Cd3BeS4 (cadmium beryllium sulfide) [R-3m, #166] by GGA-PBEsol (remark: doubtful: the gap is so narrow that the bands may be inverted) -> mean electron mass 0.27 m_e